Simulation summary

SSe₃Zr₂ (Pmn2₁, No. 31) / r2SCAN+rVV10 / hole mass (along a): 0.35 m_e / hole mass (along b): 0.59 m_e / hole mass (along c): 0.64 m_e
InLa₂O₆Y (P2₁/c, No. 14) / r²SCAN / nearest neighbours (In–O): 2.16 Å / nearest neighbours (Y–O): 2.23 Å / nearest neighbours (La–O): 2.37 Å
Ga₃IrLa₄ (Pmm2, No. 25) / r²SCAN / permittivity at 633 nm (ε1): -1.1 / permittivity at 633 nm (ε2): 20
CsYCdF6 (Imma) / r²SCAN / electron density of states mass: 0.59 m_e / effective density of conduction states at 300 K: 1.1e+19 per cm³ / distance to the next conduction band: 2.24 eV / hole mass: 2.8 m_e / hole density of states mass: 4.3 m_e / effective density of valence states at 300 K: 2.2e+20 per cm³